Calculated properties

## AlN(0001) slab with a mixed top termination of 75% Al–NH$_2$ and 25% Al–NH$_3$, F atom (no bond to the surface; accepting 2 H bonds from N) of reacted ClF3 (split into ClF2 (with no bond to the surface) and F (on H)), at a coverage of 1.00/nm²
r2SCAN+rVV10 results
remark: the slab has an unscreened polarization field; other products may be lower
shortest HB length r$_{HB}$ (H to acceptor, accepted from N–H): 1.58 Å
perpendicular height above the outermost heavy atom of the adsorbate-free substrate: 2.0 Å